First-principles data

| formula | space group | system | theory | remark | substitution energy [eV] |
|---|---|---|---|---|---|
| Mg$_6$Pt$_5$Au | P2/m | Ag-on-Mg substitution (Ag$_\text{Mg}$) (next to 2 Au, 4 Mg and 6 Pt), 1-in-12 replacement | HSE06 | - | 1.38 |
| chalcopyrite silver selenogallate | - | Cd-on-Ag substitution (Cd$_\text{Ag}$), 1-in-10 replacement | mBEEF | doubtful: it includes the strain energy of another functional's geometry | 0.39 |
| Cs2PbCrCl6 | I4/m | Sb substituting for Pb, 1 in 4 | PBEsol | - | 1.65 |
| Be$_2$Cd$_2$Zn$_3$S$_7$ | Cm | Cu-on-Cd substitution (Cu$_\text{Cd}$) (site 2 of 2), 1-in-6 replacement | r²SCAN+rVV10 | - | 1.45 |
| ε-indium(II) selenide | - | Zn-on-In substitution (Zn$_\text{In}$) (site 2 of 2), 1-in-16 replacement | LDA | doubtful: it includes the strain energy of another functional's geometry | 0.66 |
| Ba$_5$V$_5$O$_{14}$ | P-3m1 | Y-on-Ba substitution (Y$_\text{Ba}$) (9-fold site), 1-in-5 replacement | PBEsol | - | 0.85 |
| Ti2ZnSn | P4/mmm | Sb substituting for Sn, 1 in 8 | SevenNet-0 (machine-learned potential) | - | -0.16 |
| Mg$_3$HfZr$_{12}$ | P4/mmm | Ca-on-Mg substitution (Ca$_\text{Mg}$) (site 1 of 2), 1-in-6 replacement | SG4 | doubtful: it includes the strain energy of another functional's geometry | 1.63 |
| Cs$_2$GeSe$_4$ | C2/m | Ba-on-Cs substitution (Ba$_\text{Cs}$) (site 2 of 2), 1-in-12 replacement | PBEsol+D3(BJ) | doubtful: it includes the strain energy of another functional's geometry | -0.88 |
| Na$_5$NpO$_6$ | C2/m | Mg-on-Na substitution (Mg$_\text{Na}$) (site 3 of 3), 1-in-15 replacement | PBEsol | - | -2.07 |
| chalcopyrite cadmium tin diarsenide | - | Te-on-As substitution (Te$_\text{As}$), 1-in-20 replacement | HSE06 | doubtful: it includes the strain energy of another functional's geometry | 0.31 |
| HgZn2Se3 | Cc | As substituting for Se (site 2 of 3), 1 in 18 | r²SCAN+SOC | doubtful: it includes the strain energy of another functional's geometry | 1.81 |